Calculated properties

Formula, Symmetry, Method, Remark, Result
Ag(HF2)F3, "P-1, no. 2", HSE06, -, max. abs. magnetic moment per Ag atom (within atomic spheres) 0.36 Bohr magnetons
AcFeTeO6, "P-31c, no. 163", HSE06, -, max. abs. magnetic moment per Fe atom (within atomic spheres) 4.06 Bohr magnetons
Rb2UIBr5, "Cm, no. 8", HSE06, -, max. abs. magnetic moment per U atom (within atomic spheres) 1.93 Bohr magnetons
Sr3Fe2SnO9, P-3m1, HSE06, -, max. abs. magnetic moment per Fe atom (within atomic spheres) 3.54 Bohr magnetons
Pm6TcO12, "R-3, no. 148", HSE06, 4f moments left out, max. abs. magnetic moment per Tc atom (within atomic spheres) 0.58 Bohr magnetons
RbKUCl6, "P-31c, no. 163", HSE06, -, max. abs. magnetic moment per U atom (within atomic spheres) 1.88 Bohr magnetons
Mn13FeSi2O22, "P-3m1, no. 164", HSE06, -, max. abs. magnetic moment per Mn atom (within atomic spheres) 4.34 Bohr magnetons; max. abs. magnetic moment per Fe atom (within atomic spheres) 4.06 Bohr magnetons
CuZn3Se4, "P-43m, no. 215", HSE06, -, max. abs. magnetic moment per Cu atom (within atomic spheres) 0.19 Bohr magnetons